DFT results

Compound	Symmetry	System	measured	Functional	Remark	Result
LiAg₇	Fm3̄m	-	-	GFN1-xTB (tight binding)	without LO-TO splitting	highest Γ-point phonon frequency 210 1/cm
cubic Mg₂Ge	-	-	-	DFT (PBE)	-	V/N 22.1 Å^3/atom
ordered PdSe₁.₅S₀.₅	P2₁	uniaxial [010] strain of +0.5%	-	rev-vdW-DF2	-	first-shell S bond distance (max.) 2.389 Å; mean transverse strain ε_trans -0.326 %
Al3P2As	P3m1	-	-	PW91	-	hole conductivity effective mass (directional harmonic mean) 0.319 m₀
CrTiWN₃	P3m1	-	-	DFT (PBE)	doubtful	electronic density of states near the Fermi level (within about 0.4 eV) 0.760 states/eV per atom
GaAl₂N₃	Cm	(001)-plane biaxial strain: +1.2%	-	DFT (PBE)	-	first-shell Ga bond distance (max.) 1.992 Å; strain along the (001) plane normal -0.830 %
GeAs₂S₂Te₂	R3m	-	-	rev-vdW-DF2	-	lattice parameter a 3.885 Å; cell length c 38.18 Å; ρ 5.409 g cm⁻³; avg. NN distance rNN 2.698 Å
Na2O	Pn-3m	-	-	DFT-LDA	doubtful	hole conductivity effective mass (directional harmonic mean) 0.762 m₀
In2PdSn	P3m1	-	-	DFT (PBE)	-	computed VBM–CBM gap 0.00 eV
Al4As3Sb	Pmm2	-	-	GFN1-xTB (tight binding)	-	V/N 22.5 Å^3/atom
Ir	P63/mmc	-	-	r²SCAN+rVV10	-	electronic density of states near the Fermi level (within about 0.2 eV) 0.980 states/eV per atom; mean carrier speed at the Fermi energy 5.852 10⁵ m/s
Sc₂GaBi₃	P6̄m2	-	-	PET-OMat-S (machine-learned potential)	-	lowest zone-centre optic mode frequency (negative when imaginary) 52.76 1/cm
PdNi3Si8	Cmmm	-	-	SCAN	-	electronic density of states near the Fermi level (within about 0.4 eV) 0.285 states/eV per atom
rock-salt NaCl	Fm-3m	-	band gap = 8.61 eV (NaCl structure)	HSE06@PBE	-	computed Eg^dir 6.278 eV
NaNbO₃	R3c	-	-	r2SCAN meta-GGA	-	polycrystalline shear modulus in the Voigt-Reuss-Hill approximation 52.32 GPa; modulus of elasticity (Hill average) 136.9 GPa; energy relative to the R3̄ phase -1.45 meV/atom; isotropic Poisson ratio (VRH) 0.308; polycrystalline longitudinal sound velocity 6.440 km/s
Pb₂MgIrO₆	Fm3̄m	-	-	DFT-LDA	-	enthalpy of formation -1.67 eV atom⁻¹
ordered Hf₀.₅Zr₀.₅N	P6̄m2	(101̄0)-plane biaxial strain: +1.5%	-	r2SCAN meta-GGA	-	electronic density of states near the Fermi level (within about 0.2 eV) 0.264 states/eV per atom
Ag₂In₃	C2/m	under 0.5 GPa pressure	-	DFT (PBEsol)	-	V/N 20.9 Å^3/atom
CoPd₃Cu₂Sn₆	P3̄m1	uniaxial [0001] strain of -2%	-	CHGNet 0.3.0 (machine-learned potential)	-	V/N 19.6 Å^3/atom
norsethite BaMgC₂O₆	R3̄m	(101̄0)-plane biaxial strain: +0.75%	-	HSE06@PBE	-	computed Eg^dir 6.245 eV
Zr₃Si₃N₈	Pm	-	-	DFT (PBEsol)	doubtful	conduction-band effective mass 0.81 m₀
CoSnS₃	R3c	FM ordering	-	rSCAN	doubtful	electronic density of states near the Fermi level (within about 0.2 eV) 0.159 states/eV per atom; spin polarization near the Fermi level 99.85 %
HfZr2Ti2N5	Immm	+1% biaxial strain in the (001) plane	-	DFT (PBEsol)	-	lattice parameter a 3.151 Å; unit-cell parameter b 4.469 Å; cell length c 15.54 Å; ρ 7.990 g cm⁻³; avg. NN distance rNN 2.192 Å; shortest Hf–neighbor distance in the first coordination shell 2.191 Å
ordered W₀.₅Mo₀.₅Te₂	P2₁/m	(001)-plane biaxial strain: +2.4%	-	rVV10	-	electronic density of states near the Fermi level (within about 0.4 eV) 0.378 states/eV per atom; mean biaxial stress (tension positive) 2.904 GPa